W3NbSe7Te (space group P3m1)
functional: HSE06+D3(BJ)
formation enthalpy: -0.63 eV/atom

PbZn2Se4 (space group I-42m), cell parameters taken from Zn2SnSe4
functional: GGA-PBEsol
average nearest-neighbour interatomic distance: 2.478 Å
average distance from the Pb site to its 4 nearest neighbors: 2.673 Å

ZrNb4C4 (space group I4/m)
functional: PET-MAD-S 1.6 (machine-learned potential)
cell volume per atom: 12.8 A^3/atom

NiCoFe2 (space group P4/mmm)
functional: EAM (force field)
remark: doubtful: it relaxed to a cell whose proportions differ from the given one's by over 8%
single-crystal elastic constant C44: 116.0 GPa
Voigt-Reuss-Hill Poisson ratio ν_VRH: 0.345

MnGa2PO8 (space group Cmmm)
functional: TM
DOS within ~0.4 eV of EF: 0.349 states/eV per atom
spin polarization near the Fermi level: 54.10 %
largest on-site spin moment: 2.484 μ_B

N2O (space group Pnma), at 8 GPa
functional: HSE06+D3
cell volume per atom: 11.0 A^3/atom

ScLaP2 (space group R-3m)
functional: GGA-PBEsol
a-axis lattice constant: 3.983 Å
c: 19.36 Å
D_calc: 4.602 g/cm3
average nearest-neighbour interatomic distance: 2.758 Å

Sn2VS2Te2Se2 (space group C2/m)
functional: rev-vdW-DF2
formation enthalpy: -0.36 eV/atom